| compound | symmetry | system | method | remark | result |
|---|---|---|---|---|---|
| Cu13Pt2 (100) | P-1, triclinic | 10.6-Å-thick slab | DFT (PBEsol) | - | surface energy 1.94 J/m² |
| NbPtSi | Pnma | - | OFR2 | doubtful: it includes the strain energy of another functional's geometry | formation energy -0.81 eV per atom |
| Nb3ZrCN3 | P3m1, trigonal | O substitutional on N (site 1 of 3), substitution level 1/12 | r2SCAN meta-GGA | - | substitution energy -1.42 eV |
| Zr4C3P | R-3m | (11-20) surface, 5.1 Å film | HSE06 hybrid DFT | doubtful: it includes the strain energy of another functional's geometry | surface energy 3.02 J/m² |
| Cu2Pd10ReTi3 | Pmmm, orthorhombic | - | DFT (PBEsol) | - | density 11.10 g/cm³; mean distance to the nearest neighbour 2.702 Å; lattice constant a 5.475 Å; lattice constant b 5.503 Å; lattice constant c 7.553 Å; mean distance from Ti to its 12 nearest neighbours 2.718 Å |
| SrIrZnGa | R3m | - | GAM | - | density of states within about 0.4 eV of the Fermi level 0.521 states/eV per atom |
| In4GaAl2N7 | Cm | neutral In vacancy (site 4 of 4), 28-atom cell | HSE06 hybrid DFT | - | computed widest gap near the Fermi level 1.079 eV; computed gap between filled and empty levels 1.079 eV; net spin moment of the cell 3 μB; largest spin moment on one atom 0.715 μB |
| Rh2SrO6 | P-31m, trigonal | neutral native Sr interstitial, 27-atom simulation cell, with respect to the elemental phases | DFT (PBEsol) | doubtful | formation energy -3.86 eV |